First-principles data

Compound	Space group	System	Functional	Remark	Result
freestanding Hf0.5Zr0.5O2 membrane with (110) faces and 6 cation layers, derived from the tetragonal P42/nmc polymorph	-	indexed with a = 3.6 Å, b = 3.6 Å, c = 5.2 Å, Hf and Zr on alternating planes, each surface with 1 × (2 F in place of one O) per 26 Å²	LDA on r2SCAN+rVV10 geometries	not checked against measurements; it may have no barrier to the lower form; only metastable	surface formation energy (mean of both faces, relative to the crystal and free HF and H2O at 0 K) 0.4 J/m^2; total energy referenced to the monoclinic (P21/c) bulk crystal and isolated HF and H2O at T = 0 K 196.9 meV per cation; substitution energy per O replaced with 2 F, relative to the clean slab, with HF as reactant and H2O as by-product (negative if exothermic) -2.909 eV; size of the vacuum-level shift from one face to the other 0.05 eV
a free-standing (100) film of 6 cation layers cut from monoclinic (P21/c) HfO2	-	with 1 × (O replaced by NH) on each face per 27 Å² cell	PBEsol on r2SCAN+rVV10 geometries	not checked against measurements	surface formation energy (mean of both faces, relative to the crystal and free NH3 and H2O at 0 K) 2.4 J/m^2; total energy referenced to the monoclinic (P21/c) bulk crystal and isolated NH3 and H2O at T = 0 K 671.2 meV per cation; reaction energy relative to the bare film per O replaced by NH, with NH3 consumed and H2O released (negative if favorable) 0.946 eV
m-ZrO2 (111) slab in vacuum (P21/c, 5 cation layers)	-	surface excess of 4 O per 49 Å² on each side, as peroxo species	PBEsol on r2SCAN+rVV10 geometries	not checked against measurements	surface formation energy (mean of both faces, relative to the crystal and free O2 at 0 K) 1.7 J/m^2; ΔE vs. bulk m-phase (P21/c) and free O2 at 0 K 531.7 meV per cation; peroxide formation energy per added O, referenced to the clean slab and O2 (negative = exothermic) 0.340 eV; size of the vacuum-level shift from one face to the other 0.00 eV
cubic Mo3Si	Pm-3n	(110) surface, outer planes as cut: Mo2/Si2/Mo2/Mo2 at depths of 0.0/0.9/1.7/2.6 Å	RPBE//rev-vdW-DF2	not checked against measurements	surface formation energy (at mid-range chemical potentials) 2.5 J/m^2
free-standing fluorite-type CeO2 (Fm-3m) nanosheet with (100) faces and 3 cation layers	-	nothing adsorbed on either face	one-shot HSE06 on r2SCAN+rVV10 orbitals and geometries	not checked against measurements	surface formation energy (mean of both faces) 1.4 J/m^2; energy relative to the bulk cubic (fluorite, Fm-3m) phase 860.9 meV per cation
unsupported 6-cation-layer slab model of the brookite TiO2 (100) surface	-	Miller indices referred to a 9.2 × 5.4 × 5.1 Å cell, 1 HCl adsorbed per 28 Å² surface cell on each side	r2SCAN on r2SCAN+rVV10 geometries	not checked against measurements	surface formation energy (mean of both faces, relative to the crystal and free HCl at 0 K) 0.4 J/m^2; ΔE_ads per HCl vs. the bare slab (exothermic if negative) -1.230 eV